DFT results

CaCuRuGe2 in I-4m2 / MACE-MPA-0 (machine-learned potential) / C44: 43.49 GPa / polycrystalline Poisson's ratio ν (Hill average): 0.315 / polycrystalline P-wave velocity: 4.610 km s⁻¹ / S-wave velocity of the polycrystalline material: 2.394 km s⁻¹ / Debye temperature (elastic): 305.0 K
trigonal InLiCs₂F₆ in P3̄m1, #164 / PET-MAD-S 1.6 (machine-learned potential) / C44: 5.75 GPa / polycrystalline Poisson's ratio ν (Hill average): 0.316 / polycrystalline P-wave velocity: 2.970 km s⁻¹ / S-wave velocity of the polycrystalline material: 1.541 km s⁻¹ / Debye temperature (elastic): 194.9 K
tetragonal Mn₃Ti₂Y in P4/mmm, #123 / PET-OMat-S (machine-learned potential) / C44: 36.28 GPa / polycrystalline Poisson's ratio ν (Hill average): 0.283 / polycrystalline P-wave velocity: 4.599 km s⁻¹ / S-wave velocity of the polycrystalline material: 2.529 km s⁻¹ / Debye temperature (elastic): 334.1 K
rhombohedral ZnCu₂Sr in R3̄m, #166 / SevenNet-l3i5 (machine-learned potential) / C44: 9.69 GPa / polycrystalline Poisson's ratio ν (Hill average): 0.319 / polycrystalline P-wave velocity: 3.561 km s⁻¹ / S-wave velocity of the polycrystalline material: 1.836 km s⁻¹ / Debye temperature (elastic): 221.1 K
NiRhPt4Al6 in I4/mmm / PET-OMat-S (machine-learned potential) / C44: 76.38 GPa / polycrystalline Poisson's ratio ν (Hill average): 0.374 / polycrystalline P-wave velocity: 4.231 km s⁻¹ / S-wave velocity of the polycrystalline material: 1.895 km s⁻¹ / Debye temperature (elastic): 262.1 K
trigonal Al₂In₄P₃Sb₃ in P3m1, #156 / MACE-MPA-0 (machine-learned potential) / C44: 19.22 GPa / polycrystalline Poisson's ratio ν (Hill average): 0.321 / HV (empirical estimate): 3.349 GPa / polycrystalline P-wave velocity: 4.264 km s⁻¹ / S-wave velocity of the polycrystalline material: 2.191 km s⁻¹ / Debye temperature (elastic): 237.5 K
tetragonal V₂TiScP₂ in I4mm, #107 / PET-OMAD-S (machine-learned potential) / C44: 95.14 GPa / polycrystalline Poisson's ratio ν (Hill average): 0.297 / polycrystalline P-wave velocity: 7.042 km s⁻¹ / S-wave velocity of the polycrystalline material: 3.783 km s⁻¹ / Debye temperature (elastic): 521.0 K
tetragonal Ag₅Co in P4/mmm, #123 / MACE-MPA-0 (machine-learned potential) / C44: 44.20 GPa / polycrystalline Poisson's ratio ν (Hill average): 0.348 / polycrystalline P-wave velocity: 3.700 km s⁻¹ / S-wave velocity of the polycrystalline material: 1.787 km s⁻¹ / Debye temperature (elastic): 233.0 K
hexagonal Rb₃AsO₄ in P6₃, #173 / SevenNet-0 (machine-learned potential) / C44: 9.10 GPa / polycrystalline Poisson's ratio ν (Hill average): 0.359 / polycrystalline P-wave velocity: 1.964 km s⁻¹ / S-wave velocity of the polycrystalline material: 0.922 km s⁻¹ / Debye temperature (elastic): 103.0 K
trigonal GaInSb₂ in P3m1, #156 / PET-OMAD-S (machine-learned potential) / C44: 18.46 GPa / polycrystalline Poisson's ratio ν (Hill average): 0.293 / HV (empirical estimate): 3.161 GPa / polycrystalline P-wave velocity: 3.565 km s⁻¹ / S-wave velocity of the polycrystalline material: 1.927 km s⁻¹ / Debye temperature (elastic): 202.7 K
tetragonal Cu₂RhTi in P4/nmm, #129 / MACE-MPA-0 (machine-learned potential) / C44: 62.89 GPa / polycrystalline Poisson's ratio ν (Hill average): 0.389
trigonal GaSrP in P3m1, #156 / DFT-PBEsol / C44: 41.72 GPa / polycrystalline Poisson's ratio ν (Hill average): 0.249 / polycrystalline P-wave velocity: 4.496 km s⁻¹ / S-wave velocity of the polycrystalline material: 2.598 km s⁻¹ / Debye temperature (elastic): 298.8 K
trigonal Hg₂Zn₂SSe₃ in P3m1, #156 / DFT-PBEsol / C44: 17.18 GPa / polycrystalline Poisson's ratio ν (Hill average): 0.350 / polycrystalline P-wave velocity: 3.551 km s⁻¹ / S-wave velocity of the polycrystalline material: 1.705 km s⁻¹ / Debye temperature (elastic): 195.9 K
tetragonal ZnLi₂Ba₃ in P4/mmm, #123 / PET-OMAD-S (machine-learned potential) / C44: 10.24 GPa / polycrystalline Poisson's ratio ν (Hill average): 0.209 / polycrystalline P-wave velocity: 2.624 km s⁻¹ / S-wave velocity of the polycrystalline material: 1.592 km s⁻¹ / Debye temperature (elastic): 157.1 K
ZnHg4S4Te in I-4 / DFT-PBEsol / C44: 24.71 GPa / polycrystalline Poisson's ratio ν (Hill average): 0.364 / polycrystalline P-wave velocity: 3.322 km s⁻¹ / S-wave velocity of the polycrystalline material: 1.537 km s⁻¹ / Debye temperature (elastic): 175.2 K
cubic InNiRuSc in F4̄3m, #216 / optPBE-vdW / C44: 70.53 GPa / polycrystalline Poisson's ratio ν (Hill average): 0.323 / polycrystalline P-wave velocity: 5.057 km s⁻¹ / S-wave velocity of the polycrystalline material: 2.585 km s⁻¹ / Debye temperature (elastic): 340.4 K